Simulation summary

Task: estimate the r²SCAN result for Al4B4BaO14Pb(0 0 1) [P-1, triclinic].
Answer: semi-local DFT ionization potential (IP) 5.61 eV and electron affinity Eea calculated with a semilocal XC functional 1.10 eV

Q: What does r²SCAN give for As4C6NaNb8 [P2/m, monoclinic]?
A: The V/N is 15.2 A^3/atom.

Q: What does HSE06 give for As3InO6 [P-1, triclinic]?
A: The magnetic moment is 0.00 μ_B/atom.

Q: What does r²SCAN give for NiZr3 [Pnma, orthorhombic]?
A: The magnetic moment is 0.00 μ_B/atom.

Task: estimate the HSE06 with spin-orbit coupling where it matters, averaged at 300 K, over all directions result for As4Mg23N8Sb4Zn [Amm2, orthorhombic] (carriers: holes).
Answer: average effective mass of holes with the HSE06 hybrid functional 0.45 m₀

Q: What does HSEsol give for I4K2Pb [Cmmm, orthorhombic]?
A: The magnetic moment is 0.00 μ_B/atom.

Q: What does r²SCAN give for C2UW [Pnma, orthorhombic]?
A: The shear modulus G is 154 GPa and the Young's modulus is 384 GPa.

Task: estimate the DD-r2SCANH result for AlCa2LiMg2N4 [C2/m, monoclinic].
Answer: smallest vertical gap relative to the band gap Eg, both from DD-r2SCANH 0.07 eV